DFT results

Cu2O [Pn-3m], Rh on Cu's site by DD-RSH-CAM (remark: this charge state isn't settled) → nearest-neighbour Rh–O distance, charge state -1 2.05 Å, displacement of Rh from the lattice site in charge state -1 0.00 Å
LiNbO3-type LiTaO3, Rh_Li by HSE → nearest-neighbour Rh–O distance, charge state +2 2.01 Å, displacement of Rh from the lattice site in charge state +2 0.31 Å, nearest-neighbour Rh–O distance, charge state +1 2.06 Å, displacement of Rh from the lattice site in charge state +1 0.30 Å, nearest-neighbour Rh–O distance, charge state 0 2.25 Å, displacement of Rh from the lattice site in charge state 0 0.24 Å